Simulation summary

Formula & Symmetry & Case & Method & Remark & Result \\
\hline
AbbA/CaaC/AccA/CbbC-stacked 4-layer GaSe & - & stacking order: bottom → top, anions: uppercase & HSE06-D3(BJ) on r²SCAN+rVV10 geometries & not checked against measurements & electrostatic potential jump from the vacuum below to the vacuum above 0.0 mV; 2D polarization P_z (+z upward, normal to the layers) 0.000 pC/m \\
hydrogen diffusion along the CSL heterointerface of Rh(111) and β-phase Si₃N₄(0001) & - & commensurate 25:3 interface supercell, rotated 30°, Si₃N₄ strained 2%/2% & r2SCAN & this method missed its lab check; an idealized interface & E(substitutional H) − E(most stable H state there) 0.91 eV; energy of interstitial H above the most favourable H configuration there 0.00 eV \\
Si-rich a-SiN:H with 13 at.% H (Si₅₂N₅₆H₁₆ model) & - & one H2 molecule, static, min.-energy site, 1 cell, d(center–nearest atom) = 2.09 Å in pristine glass, min. contact d(H···H) = 2.10 Å & r²SCAN+rVV10 & the glass is a bond-switching model & harmonic wavenumber ν̃ of the highest-frequency guest mode in a rigid glass matrix 4380 1/cm; 2nd highest harmonic frequency from the guest-only partial Hessian 510 1/cm; 3rd highest harmonic frequency of the guest (host atoms fixed) 320 1/cm; harmonic wavenumber ν̃ of the 4th highest guest mode in a rigid glass matrix 300 1/cm; harmonic wavenumber ν̃ of the 5th highest guest mode in a rigid glass matrix 230 1/cm; harmonic wavenumber ν̃ of the 6th highest guest mode in a rigid glass matrix 120 1/cm \\
amorphous In-Ga-Zn-O (In:Ga:Zn = 2:3:1) & - & O atom (bonded to 3 In and 1 Zn; to 3 In without the defect; 3.51 Å from the defect) at an O vacancy holding one H (charge +1; as H on metal; the missing O was bonded to 2 In and 2 Ga; nearest metals In at 2.1 Å, Ga at 2.2 Å, Ga at 2.4 Å, In at 2.5 Å and Zn at 2.9 Å) & r2SCAN & not checked against measurements; a learned potential made the glass; without the cell's charged background, about 0.2 eV higher per unit of positive charge; with the core hole its sign may differ & initial-state oxygen 1s core-electron binding energy minus its mean value in the film without defects -0.43 eV; ΔE_B(O 1s, initial state) with respect to the same site in the defect-free cell 0.11 eV \\
m-zirconium(IV) oxide & - & Ni-for-Zr substitution, M_tot = 2 μ_B at q = -2, M_tot = 1 μ_B at q = -3 & HISS & one vibration describes it poorly; such values missed their lab check & Huang–Rhys S of the final charge state -2 after a vertical transition at the geometry of charge state -3 54; 1D effective phonon energy ħΩ, charge -2, -2/-3 CCD 25 meV; 1D effective phonon energy ħΩ, charge -3, -2/-3 CCD 18 meV \\
amorphous MgSiO3 & - & reaction Si-O + HBr → Si-Br + H-O of one molecule with one Si-O bond, at one 1.64 Å bond picked for a low transition state, with the attacked Si bonded to 4 O, and the leaving O to 2 Si and 1 Mg at angles of 124° and 130° to the bond & transition-state theory on r²SCAN+rVV10 & not checked against measurements; a learned potential made the glass; other bonds change too; may be several orders of magnitude too high; the search is unsure in glasses with a metal; rough, as the saddle's unstable mode wasn't resolved; no tunnelling or back reaction & lg r at 25 °C (reaction frequency r per bond in s⁻¹, gas uptake equilibrated at 1 bar) -29.4 \\
near-interface V_Ga at Al₂SiO₅/GaN(0001) & - & 4.1 Å into GaN from interface 2, N-polarity (0001̄) face of GaN touching Al₂SiO₅, 4 bonds to N & HSE06 & one site in one model; the defect moves or rebonds away from this site; this method missed its lab check & Fermi-contact term A_iso for N-14, atom of highest spin density, q = +2 55.4 MHz \\
amorphous phase of InGaZnO₄ & - & reaction In-O + H2 → In-H + H-O of one molecule with one In-O bond, for one 2.2 Å bond chosen for a low-energy transition state, attacked In bonded to 5 O, leaving O bonded to 2 Zn and 2 In at 103°, 104° and 105° to that bond & PBE0-D3(BJ) on r²SCAN+rVV10 geometries & a learned potential made the glass; reducing the cations instead may be far more favourable & theoretical HOMO–LUMO gap of the transition-state cell at Γ 3.30 eV; theoretical Γ-point band gap of the product supercell 3.51 eV \\
HfZrO4 & Pc & W on Hf's site next to a vacancy of Zr, polar orthorhombic phase, Hf and Zr in alternate (001) planes, charge -1, spin 1/2, about C1 symmetry, nucleus: W with 7 O at 1.82 to 2.38 Å, part of the defect, 4.86 Å from the atom with the most spin & DD-PBE0 on HSE06 geometries & transition-metal guests' couplings missed their lab check; this charge is never the stable one; the isotropic part lacks core polarization & axial hyperfine parameter b for ¹⁸³W (with A∥ = a + 2b) 0.03 MHz \\
transition state for the gas-phase ligand-exchange reaction GeH₄ + SiCl₄ → GeH₃Cl + SiHCl₃ & - & singlet-state reaction & ωB97X-D3(BJ) & - & absolute frequency of the imaginary mode 264 1/cm; Ge–Si distance for the extra bond between the two reactants 3.08 Å; Ge-Si Mayer bond order (extra bond between the reactants) 0.13; Hirshfeld partial charge summed over the first reactant's atoms 0.14 e \\
cassiterite (tin(IV) oxide) & - & Ir-for-Sn substitution, charge +1, spin 1, about D2h symmetry, nucleus: Sn with 6 O at 2.05 to 2.09 Å, 3.21 Å from the atom with the most spin, mean of 2 alike & DD-PBE0 on HSE06 geometries & - & ∫(ρ↑ − ρ↓) dV over the atom's Voronoi cell -0.003 electrons \\
(011̄2) InF₃ surface & - & ligand transfer F* + SiCl4 → Cl* + SiFCl3, which hands Cl to a top In atom (originally bonded to 6 F; already with 1 Cl in place of as many F), surface unit cell of 1.17 nm² & transition-state theory on rev-vdW-DF2//r²SCAN+rVV10 & r2SCAN+rVV10 missed its lab check on barriers; a lower path may exist & base-10 logarithm of the forward rate per unoccupied site in s⁻¹, from the gas at 1 Torr, 150 °C -3.2; base-10 logarithm of the forward rate per unoccupied site in s⁻¹, from the gas at 1 Torr, 250 °C -2.3; base-10 logarithm of the forward rate per unoccupied site in s⁻¹, from the gas at 1 Torr, 350 °C -1.7; log10 of the first-order rate constant in s⁻¹ for reaction of the adsorbed reactant at 150 °C 4.3; log10 of the first-order rate constant in s⁻¹ for reaction of the adsorbed reactant at 250 °C 5.8; log10 of the first-order rate constant in s⁻¹ for reaction of the adsorbed reactant at 350 °C 6.8 \\
aluminium arsenide & F4̄3m, No. 216 & B on Al's site at the Al core of the 30° Shockley partial, Burgers vector 1/6⟨112⟩, line along ⟨110⟩, glide plane (111), core structure: glide set, with its core atoms paired along the line, one defect per 16.1 Å of line & dielectric-dependent r²SCAN hybrid on r²SCAN geometries & the same calculation in r2SCAN missed its lab check in Si & E_b to the dislocation (q = 0, E_b > 0 attractive) 0.75 eV \\
the reaction cyclo[C(CH3)(SiH3)CHCHCHCH]* → (MeCp)* + SiH3* on Si-terminated HfSi(210) (axes b < c < a) & - & - & RPBE//rev-vdW-DF2 & not checked against measurements & reaction energy with each species adsorbed separately -0.74 eV \\
hydroxylated α-Al2O3(0001), with 15.3 bridging OH per nm² & - & ordered monolayer of the aminosilane C10H12F5NSi (O-H* + R-SiMe2(NMe2) → O-SiMe2R* + HNMe2, R = pentafluorophenyl), 2.04 molecules per nm², 2 per cell & r²SCAN+rVV10 on rev-vdW-DF2 geometries & not checked against measurements & ΔE_rxn per molecule (vs uncoated surface + gas, negative if favourable) -0.65 eV \\
gas-phase dissociative ionization e⁻ + S(NEtMe)2 → S(NEtMe) + NEtMe⁺ (rearranged) + 2 e⁻ & - & - & ωB97M-V//ωB97X-D3(BJ) & not checked against measurements & thermochemical onset at 0 K 7.22 eV \\
rearranged form of bare C54-TiSi2(001), after adsorbing 15.3 F per nm² & - & removal of one surface atom as SiF4(g), 1.57 nm² cell & rev-vdW-DF2//r²SCAN+rVV10 & not checked against measurements; a rebuilt layer, which a real surface needn't reach; an upper bound & removal energy of the most easily removed site found, with surface species providing any ligands 0.34 eV \\
β-Si₃N₄(0001) with NH₂ and NH coverages of 6.0 and 6.0 nm⁻² & - & band of the bend of NH bonded to two Si (the lower in wavenumber of 2 such; 3 modes per cell) at the reacting site before the step N-H* + HfBr4 → N-HfBr3* + HBr, 1.5 nm² supercell & PBEsol & not checked against measurements; rough, from few k-points & in-plane IR intensity per cell (x + y) 230 km/mol \\
excess argon atom in a-TaN & - & in one cell, at the most stable site, with nearby atoms N 2.54, N 2.68, Ta 2.75, Ta 2.76, N 2.81, Ta 2.83, N 2.84, N 2.85, Ta 2.86, N 2.91, Ta 3.25, Ta 3.26, Ta 3.37, Ta 3.45, Ta 3.48 Å away, without zero-point energy & r2SCAN & not checked against measurements; a learned potential made the glass & incorporation energy at the most stable site per atom, relative to Ar gas 3.34 eV \\
m-HfO₂(1̄11) fluorinated to 18.3 F per nm² & - & ligand transfer F* + SnCl4 → Cl* + SnFCl3, which hands Cl to a top Hf atom (originally bonded to 5 F and 3 O), surface unit cell of 1.31 nm² & HSE06-D3(BJ)//r²SCAN+rVV10 & not checked against measurements; the starting site has a lower form; the surface is metastable, as it has a lower form & ΔE_ads before reaction (negative if bound) -0.69 eV; net reaction energy including product desorption, relative to the separated reactants 0.71 eV; energy change from the separated reactants to the products as adsorbed, desorption not included -0.64 eV; energy change on desorption of the gaseous product 1.34 eV \\
Mg at the coincidence interface of Ir(111) with Si-terminated 3C-SiC(111) & - & one solute atom per 0.77 nm², matched at 4:3 surface cells, rotated by 30°, SiC strained by 1.9% and 1.9% & PBEsol & the same calculation in r2SCAN missed its lab check; an idealized interface, with no sites tried inside the SiC; the conductor would break within itself first; includes a transfer of charge that parted faces wouldn't have & solute-induced change in the work of separation per solute atom in the Rice-Wang model, solute on the SiC side after fracture (negative = embrittling) -0.21 eV \\
aluminium nitride & - & S–Zn defect pair (S_N–Zn_Al), charge +1, spin 1/2, about Cs symmetry, nucleus: Al with 4 N at 1.89 to 1.91 Å, 1.91 Å from the atom with the most spin & PBEsol on HSE06 geometries & - & ²⁷Al quadrupolar coupling constant 2.71 MHz; ∫(ρ↑ − ρ↓) dV over the atom's Voronoi cell 0.000 electrons \\
AlTi₂C & P6₃/mmc, No. 194 & vacancy-mediated migration of Rh, substituting for Al, as a complex with a vacant Al site & optB86b-vdW on r²SCAN geometries & the same calculation in r2SCAN missed its lab check & activation energy of diffusion at a fixed vacancy concentration 0.62 eV \\
thermal ALD of CuAl2 on Al/Cu-terminated θ-CuAl2(101) from Cu(P(CH3)3)Cp, then Al(CH3)3 & - & doses: 10 Pa for 2 s then 100 Pa for 10 s, with 5 s purges & a mean-field microkinetic model on optB88-vdW//rev-vdW-DF2 (worse than guessing on published processes) & this model missed its lab check; the precursor already loosens a ligand as it lands; the model has no sink for the precursor's carbon, so any that stays limits growth; saturation is unsure, as dense layers rebuild the surface; no growth of CuAl2, with solid C favoured; that may be false, as this functional puts deposition too far uphill & net Al atom uptake per ALD cycle at 100 °C 0.00 atoms/nm²; net Cu atom uptake per ALD cycle at 100 °C 0.054 atoms/nm² \\